Computed values

According to mBEEF, PbCrF₆ (space group R3̄m, no. 166) has a magnetization M of 0.25 μB/atom.
According to LDA, V2CrC6 (space group P6/mmm) (on the lattice of V2CrB6) has a magnetization M of 0.00 μB/atom.
At the HISS level, UPt₄B (space group P6/mmm, no. 191) ((112̄0)-plane biaxial strain: +1%) (remark: doubtful: the cells may be in different spin or electronic states, so their differences needn't come from the stated change) shows a magnetization M of 0.34 μB/atom.
According to WC, TiCo (space group Pm3̄m, no. 221) ([111] axis strained uniaxially by -2.4%) (remark: doubtful) has a magnetization M of 0.35 μB/atom.
According to LDA, MnFePb₂ (space group P4/mmm, no. 123) has a magnetization M of 1.56 μB/atom.
According to MN15-L, rutile VO2 (space group P42/mnm) (-1.5% uniaxial strain along [110]) has a magnetization M of 0.33 μB/atom.
At the PBEsol level, Fe₃CoPtNi₇ (space group Pmmm, no. 47) ((001)-plane biaxial strain: +1%) shows a magnetization M of 1.26 μB/atom.
According to r²SCAN-L, ScCoC (space group P4₂/mmc, no. 131) (antiferromagnetic order between adjacent (110) planes) (remark: doubtful) has a magnetization M of 0.00 μB/atom.
According to HSE06, FeCo₄Zn₂Sn (space group P4/mmm, no. 123) has a magnetization M of 1.11 μB/atom.
At the PBEsol level, MnFe₃Si₄ (space group R3, no. 146) ((0001)-plane biaxial strain: -0.8%) (remark: doubtful: the smearing may have much effect on the result) shows a magnetization M of 0.11 μB/atom.
According to LDA, Ca2OsBiO6 (space group R-3) (-2% biaxial strain in the (0001) plane) has a magnetization M of 0.28 μB/atom.
At the HSEsol level, γ-Ni₂SiO₄ shows a magnetization M of 0.57 μB/atom.
At the PBEsol level, MgMn₂O₄ (space group R3m, no. 160) (remark: not the ground state) shows a magnetization M of 0.86 μB/atom. When MgMn2O4 (phase not stated) is measured, the saturation moment per atom is 0.029 μB (4.2 K, approximate).
According to optB86b-vdW+SOC, BaCeMn₂O₆ (space group P4/mmm, no. 123) has a magnetization M of 0.77 μB/atom.
According to HSE06, Pr₂Zr₂O₅S₂ (space group I4/mmm, no. 139) (external pressure of 2.5 GPa) has a magnetization M of 0.36 μB/atom.
According to LDA, hexagonal CsVCl3 (space group P63/mmc) has a magnetization M of 0.52 μB/atom.